Simulation summary

Task: estimate the ωB97M-V//r2SCAN+rVV10 result for the reaction O-H* + Ru(EtCp)2 → O-Ru(EtCp)* + EtCpH (Ru(EtCp)2 = bis(ethylcyclopentadienyl)ruthenium) at a full inhibitor layer of hexamethyldisilazane (bound by SiMe3(NHSiMe3) + H* → SiC3H9* + SiC3H11N; 0.7 per nm²) on methylated amorphous SiO<sub>2</sub> with 2.8 Si-CH<sub>3</sub>/nm² and 1.4 OH/nm² (model of SiOCH) (surface cell area 1.45 nm²) (remark: not checked against measurements; one patch of a glass that a learned potential made; the slab may have a lower form).
Answer: transition-state level, with the zero of energy at the separated reactants 1.95 eV, activation energy E<sub>a</sub> referenced to the adsorbed state 2.78 eV, change in transition-state energy on inhibition, inhibited minus uninhibited, most favourable site on each surface 0.50 eV, ΔE<sub>rxn</sub> (separated reactants → adsorbed products) 1.04 eV and ΔE<sub>rxn</sub> (separated reactants → separated products) 2.53 eV